GaAl3AsSb3 [Cm] (under biaxial strain of +2% in the (100) plane) was studied in PET-OMAD-S (machine-learned potential), where its volume equals 28.2 Å³ per atom.
Within LDA, W3MoSe8 [P-6m2] (on the lattice of W3MoS8) is found to have a mean electron effective mass of 0.33 electron masses.